DFT results

Q: What does HSE06 give for V_O + H near the interface of a-HfO2 on a-Al2O3 (0.1 Å into the a-Al2O3 from interface 1) (remark: one site in one model)?
A: The d(H–Al), shortest bond of the H atom, q = 0 is 1.831 Å, the Q(H) from IAO analysis, charge state 0 is -0.25 e and the Hirshfeld spin population of the most spin-polarized atom, Hf, charge state 0 is 0.43 Bohr magnetons.